DFT results

* TiF₂(NH₂)⁺ formation from gas-phase TiF₃(NH₂) (e⁻ + TiF₃(NH₂) → TiF₂(NH₂)⁺ + F + 2e⁻): CCSD(T)//ωB97X-D3(BJ) (remark: not checked against measurements) 0 K thermochemical threshold energy 13.94 eV